Calculations on AgMg2InTe4 (I-42m) with G0W0 with spin-orbit coupling yield a calculated bandgap energy of 2.20 eV. Calculations on MnFe₅ (P4/mmm, no. 123) (double counting: fixed, bands: pbesol, kelvin: 600) with PBEsol+DMFT at 600 K with a fixed double counting yield a magnetic-ion share of the DMFT DOS at the gap edge where that share is smaller (0 if gapless or if a wide band sets the gap) of 0.00 % and a DMFT average long-lived local moment per Mn atom of 2.94 μB. With r2SCAN, we obtain for Ni5CoS8 (F-43m) a bulk modulus B0 of 93 GPa. With HSE06, we obtain for GeSi₇ (P1, no. 1) a calculated bandgap energy of 1.12 eV. With HSE06, we obtain for Al₅Sb₃Te₃ (Pmm2, no. 25) a calculated bandgap energy of 1.50 eV. With HSE06, we obtain for AlPSe₂S₂ (C2, no. 5) a cell volume per atom of 34.0 Å³/atom. With the RPA on a second structure type (on r2SCAN's orbitals), we obtain for half-Heusler VRuSb a RPA relative energy of the ZrBeSi-type structure of 494 meV atom⁻¹ and an absolute RPA energy difference relative to the ZrBeSi-type structure of 494 meV atom⁻¹. With r2SCAN, we obtain for the (114) surface of Li₃RhAl₄ (I4/mmm, no. 139) a surface energy γ of 1.08 J/m2. Calculations on Fe₃Co₄In (P4/mmm, no. 123) with r2SCAN yield a total magnetic moment per atom of 1.88 Bohr magnetons per atom. With HSE06, we obtain for praseodymium indate (Pnma, no. 62) (remark: 4f levels left out) a calculated direct band gap of 4.28 eV. With the RPA on formation and cohesion (on r2SCAN's orbitals), we obtain for CeHf₃O₈ (P-1, no. 2) a compound formation energy from RPA total energies of -3.68 eV/atom. With r2SCAN, we obtain for the (001) surface of Mn₃Fe₃Ga₂ (P-4m2, no. 115) a surface energy γ of 1.77 J/m2. With PBEsol, we obtain for the (100) surface of CoSn (P2₁3, no. 198) (no spin) (remark: perhaps lowered by a distortion) a surface energy γ of 1.23 J/m2. With PBEsol, we obtain for LaCr₂Si₂C (P4/mmm, no. 123) a formation energy per atom of -0.49 eV/atom. With HSE06, we obtain for Pb₃SnTe₄ (P4/mmm, no. 123) a calculated direct band gap of 0.65 eV. With r2SCAN+U+rVV10, we obtain for ilmenite-type zinc metatitanate (R-3, no. 148) a formation energy per atom of -2.67 eV/atom. As measured, it has a formation enthalpy of -309.1 kcal/mol (298 K). Calculations on ditantalum silicide (I4/mcm, no. 140) (no spin) with r2SCAN yield a cell volume per atom of 16.0 Å³/atom. Calculations on the (100) surface of MgCu4Sn-type LaMgNi₄ (no spin) with r2SCAN+rVV10 yield a WF of 3.85 eV. Calculations on Ru₃Al₂Si (Cmmm, no. 65) with PBEsol+DMFT at 600 K with a fixed double counting yield a magnetic-ion share of the DMFT DOS at the gap edge where that share is smaller (0 if gapless or if a wide band sets the gap) of 0.00 %. Calculations on Ca2AsI (R-3m) with r2SCAN+rVV10 yield a formation energy per atom of -1.65 eV/atom. Calculations on HfNb2H4 (I41/a) with r2SCAN yield a shear modulus G of 62 GPa and a Young modulus of 166 GPa. With r2SCAN, we obtain for KCo₂Se₃ (P2₁/m, no. 11) a shear modulus G of 19 GPa and a Young modulus of 47 GPa. With r2SCAN, we obtain for YNi3ZnB (P6/mmm) a calculated bandgap energy of 0.00 eV. Calculations on SrP₃ (C2/m, no. 12) with HSE06 yield a calculated direct band gap of 0.92 eV.